First-principles data

formula  space group  case  functional  remark  result
a free-standing (010) film of 6 cation layers cut from monoclinic (P21/c) Hf0.5Zr0.5O2  -  Hf and Zr in alternate planes, bare  one-shot HSE06 on r²SCAN+rVV10 orbitals and geometries  not checked against measurements  surface energy (mean of both faces) 1.36 J/m2; energy relative to the bulk monoclinic (P21/c) phase 374.6 meV per cation
freestanding (-111)-oriented monoclinic HfO2 (P21/c) thin film with a thickness of 5 cation layers  -  H2O coverage of 4 per 44 Å² on each side  PBEsol on r²SCAN+rVV10 geometries  the same calculation in r2SCAN+rVV10 missed its lab check  surface energy (mean of both faces, relative to the crystal and free H2O at 0 K) -0.52 J/m2; energy change from the bare film (per H2O taken up, negative if favorable) -1.154 eV
freestanding (-111)-oriented monoclinic ZrO2 (P21/c) thin film with a thickness of 5 cation layers  -  with 1 × (3 O → 2 N) substitution on each surface per 44 Å² cell  LDA on r²SCAN+rVV10 geometries  not checked against measurements  surface energy (mean of both faces, relative to the crystal and free NH3 and H2O at 0 K) 3.19 J/m2; energy relative to the bulk monoclinic (P21/c) phase and free NH3 and H2O at 0 K 882.9 meV per cation; energy change from the bare film (per 3 O replaced by 2 N, taking up NH3 and giving off H2O, negative if favorable) 5.246 eV; magnitude of the difference between its faces' vacuum levels 0.00 eV
hexagonal tantalum disilicide (TaSi2)  P6422, No. 181  (10-10) surface, outer planes as cut: Ta/Si2/Si/Ta2 at depths of 0.0/0.7/1.3/2.1 Å  RPBE//rev-vdW-DF2  not checked against measurements  surface energy (at mid-range chemical potentials) 2.38 J/m2
orthorhombic titanium disilicide (TiSi2)  Fddd, No. 70  (101) surface, axes: 4.8 × 8.3 × 8.5 Å  r²SCAN+rVV10//rev-vdW-DF2  not checked against measurements  surface energy 2.15 J/m2
a free-standing (101) film of 4 cation layers cut from anatase (I41/amd) TiO2  -  2×1 cell, with 2 HCl taken up on each face per 39 Å² cell  LDA on r²SCAN+rVV10 geometries  not checked against measurements  surface energy (mean of both faces, relative to the crystal and free HCl at 0 K) -0.36 J/m2; energy change from the bare film (per HCl taken up, negative if favorable) -1.377 eV
(001)-oriented freestanding β-Ga2O3 (C2/m) film 3 cation layers thick  -  indexed with a = 12.2 Å, b = 3.0 Å, c = 5.8 Å, no adsorbates  one-shot HSE06 on r²SCAN+rVV10 orbitals and geometries  not checked against measurements; it may have no barrier to the lower form; only metastable  surface energy (mean of both faces) 1.53 J/m2; energy relative to the bulk β (C2/m) phase 593.3 meV per cation
free-standing Al2O3(001) (θ parent phase, C2/m, thickness of 6 cation layers)  -  indexed on a 11.8 × 2.9 × 5.6 Å cell, 2×1 cell, with 1 × (O replaced by 2 F) on each face per 34 Å² cell  r²SCAN+rVV10  not checked against measurements  surface energy (mean of both faces, relative to the crystal and free HF and H2O at 0 K) 1.00 J/m2; energy relative to the bulk α (corundum, R-3c) phase and free HF and H2O at 0 K 254.6 meV per cation; energy of the crystal that it was cut from relative to the bulk α (corundum, R-3c) phase 76.9 meV per cation; energy change from the bare film (per O replaced by 2 F, taking up HF and giving off H2O, negative if favorable) -3.686 eV; magnitude of the difference between its faces' vacuum levels 0.00 eV; change in ionisation energy from the bare film (from the bulk band edge, mean of both faces) 0.44 eV
a free-standing (100) film of 8 cation layers cut from rock salt (Fm-3m) MgO  -  2×2 cell, with 2 HF taken up on each face per 35 Å² cell  r²SCAN on r²SCAN+rVV10 geometries  not checked against measurements  surface energy (mean of both faces, relative to the crystal and free HF at 0 K) -0.14 J/m2; energy relative to the bulk rock salt (Fm-3m) phase and free HF at 0 K -18.5 meV per cation; energy change from the bare film (per HF taken up, negative if favorable) -1.348 eV